compound; symmetry; case; functional; remark; shortest Gd–O bond length, q = +2 [Å]; Gd displacement from the ideal lattice site, charge state +2 [Å]
ferroelectric LiNbO3; R3c; Gd on Li's site; r2SCAN; -; 2.18; 0.42
magnesium aluminum oxide spinel; Fd-3m; Gd_{Al}; DD-RSH-CAM; this charge state isn't settled; 2.11; 0.40